Calculated properties

Crystal, Space group, Case, Theory, Remark, Maximum zone-center phonon frequency (no LO-TO splitting) [cm^-1]
Be1 Mg1 Se4 Zn2, "R3m, rhombohedral", keeping the MgBeZn₂S₄ lattice, DFT-r2SCAN, without LO-TO splitting, 602
WC-type NbN, -, sheared by +1.5% between the [112̄0] and [11̄00] axes, SevenNet-l3i5 (machine-learned potential), without LO-TO splitting, 540